Simulation summary

Sc2CoAs in Amm2, +2.4% biaxial strain in the (010) plane, other dimensions held by DFT (PBEsol) => density of states within about 0.2 eV of the Fermi level 0.695 states/eV per atom, mean Fermi velocity 1.946 10⁵ m/s, energy relative to the unstrained cell 15.16 meV/atom, mean in-plane stress, positive in tension 5.750 GPa
Sc$_4$PtAu$_2$Ga in R$\bar{3}$m, rhombohedral by PET-OMat-S (machine-learned potential) => lowest optical phonon at the zone centre (negative if imaginary) 20.10 cm⁻¹
TaMo2Si3C6 in P3m1 by SCAN+rVV10 => density of states within about 0.4 eV of the Fermi level 0.298 states/eV per atom
U2RhC2 in I4/mmm by DFT (PBEsol) => volume 14.4 Å³/atom
Y3Ni2CuAl3 in P-62m by SevenNet-0 (machine-learned potential) => elastic constant C44 32.62 GPa, Poisson's ratio (Hill average) 0.378, longitudinal speed of sound in a polycrystal 4.726 km/s, transverse speed of sound in a polycrystal 2.095 km/s, elastic Debye temperature 266.7 K
Rb$_2$TaSBr$_5$ in I4mm, tetragonal by DFT (PBEsol) (remark: doubtful) => hole mass (harmonic mean over directions) 1.199 m_e
Co$_2$NiCu in P4mm, tetragonal by hybrid DFT (HSE06) => calculated band gap 0.00 eV
Ge$_4$SSe$_2$Te in Pm, monoclinic, under +1.5% shear between [010] and [100] by hybrid DFT (HSE06) => calculated smallest direct gap 1.171 eV
Ba$_2$CoPO$_6$ in Fm$\bar{3}$m, cubic, with the lattice vectors of Sr$_2$CoPO$_6$ by DFT (PBEsol) => magnetic moment 0.40 μB/atom
In2Al4As5Sb in P3m1, +1% biaxial strain in the (0001) plane, other dimensions held by DFT (r2SCAN) => electron effective mass 0.10 m_e
C$_2$H$_4$P$_4$ in Cc, monoclinic, 3 GPa by HSE06+D3 => volume 13.4 Å³/atom
RbCuInF6 in P-31m by SevenNet-0 (machine-learned potential) => bulk modulus 23 GPa
CrMnPt6 in P4/mmm, +2% biaxial strain in the (110) plane, other dimensions held by r²SCAN-L => density of states within about 0.2 eV of the Fermi level 1.201 states/eV per atom, spin polarisation near the Fermi level 39.96 %, largest spin moment on one atom 4.008 μB
RuFeCoGa in P$\bar{4}$2m, tetragonal by DFT-LDA (remark: doubtful: it includes the strain energy of another functional's geometry) => formation energy -0.12 eV/atom
Ta2NbAl5 in I4/mmm by PBEsol+DMFT => calculated band gap 0.00 eV
HfZr$_2$NbSe$_8$ in I4/mmm, tetragonal by mBEEF (remark: doubtful: it includes the strain energy of another functional's geometry) => formation energy -0.82 eV/atom